At the HSE06@PBE level, AlSb shows a computed VBM–CBM gap of 1.71 eV. Experiment gives it a band gap of 1.6 eV (zincblende, 0 K). According to DFT (PBEsol), HfZr2S6 [Immm] has a cell volume per atom of 19.6 Å³/atom. According to DFT (PBEsol), AlGaMgO4 [R3m] (at 9 GPa) has a computed VBM–CBM gap of 3.26 eV. At the PBE+D3(BJ) level, NbMoSSe3 [P3m1] shows a cell volume per atom of 19.7 Å³/atom.